{"formula": "tungsten nitride W2N", "sg": "No. 58", "xc": "HISS+SOC", "calculated Eg [eV]": 0.00}
{"formula": "vanadium molybdenum chromium oxide VMo2CrO6", "sg": "No. 146", "xc": "r²SCAN", "calculated Eg [eV]": 0.00}
{"formula": "B2NP", "sg": "No. 31", "xc": "evGW0@r2SCAN", "calculated Eg [eV]": 1.27}
{"formula": "barium strontium tungsten oxide BaSrW2O8", "sg": "No. 119", "xc": "HSE", "calculated Eg [eV]": 6.20}